Compound; Case; Functional; Remark; Harmonic wavenumber [cm-1]
low quartz (silicon dioxide); Si-site C (C_{Si}), charge +1, C1 symmetry, local vibrational mode: the highest of 2; PBEsol at r2SCAN's lattice; its lab check passed, but had no case like this; 1512